Task: estimate the DFT (PBEsol) result for monoclinic AgZnVS2O2 [C2].
Answer: hole effective mass mh* harmonically averaged over directions 0.773 m_0, highest Γ-point phonon frequency of the simulation cell 822.4 cm-1 and formation energy referenced to the I-4 phases of AgZnVO4 and AgZnVS4 -6.147 meV per atom

Q: What does r²SCAN+D3(BJ)-ATM give for orthorhombic Lu2InGaN4 [Amm2]?
A: The hole effective mass mh* harmonically averaged over directions is 1.167 m_0.

Q: What does HSE03 give for BaHOAt [C2/m]?
A: The hole effective mass mh* harmonically averaged over directions is 1.184 m_0, the isotropic shear modulus μ (Hill approximation) is 4.91 GPa, the modulus of elasticity (Hill average) is 13.45 GPa, the highest Γ-point phonon frequency of the simulation cell is 3804 cm-1, the Hill-averaged Poisson ratio is 0.371 and the isotropic aggregate VP is 2.161 km s⁻¹.

Task: estimate the DFT (PBEsol) result for Mg2Zn3Se3TeS [Cm] (remark: doubtful).
Answer: hole effective mass mh* harmonically averaged over directions 0.586 m_0

Q: What does r²SCAN+D3(BJ)-ATM give for orthorhombic KRb3Br2Cl2F4 [Amm2]?
A: The hole effective mass mh* harmonically averaged over directions is 2.689 m_0.

Task: estimate the DFT (PBEsol) result for monoclinic Cu4Mg2SiGeS8 [Pm].
Answer: hole effective mass mh* harmonically averaged over directions 0.616 m_0, isotropic shear modulus μ (Hill approximation) 28.63 GPa, modulus of elasticity (Hill average) 76.75 GPa, Hill-averaged Poisson ratio 0.341 and isotropic aggregate VP 5.673 km s⁻¹

Task: estimate the HSE06 hybrid DFT result for monoclinic Ag2ZnTiS3Te [Cm] (remark: doubtful).
Answer: hole effective mass mh* harmonically averaged over directions 1.074 m_0

Q: What does r2SCAN meta-GGA give for tetragonal Al4GeSb2Te [I-42m]?
A: The hole effective mass mh* harmonically averaged over directions is 0.219 m_0 and the highest Γ-point phonon frequency of the simulation cell is 359.1 cm-1.

Task: estimate the vdW-DF-C09 result for trigonal Cd2HgZn3S6 [P3m1].
Answer: hole effective mass mh* harmonically averaged over directions 0.395 m_0

Task: estimate the r2SCAN meta-GGA result for SrZrO2S [P4mm].
Answer: hole effective mass mh* harmonically averaged over directions 1.066 m_0

Task: estimate the HSE06 hybrid DFT result for tetragonal RbNaLi2Se2 [P4mm] (remark: doubtful).
Answer: hole effective mass mh* harmonically averaged over directions 0.908 m_0

Task: estimate the DFT (PBEsol) result for tetragonal CuAlI4 [I-4] (remark: doubtful).
Answer: hole effective mass mh* harmonically averaged over directions 0.970 m_0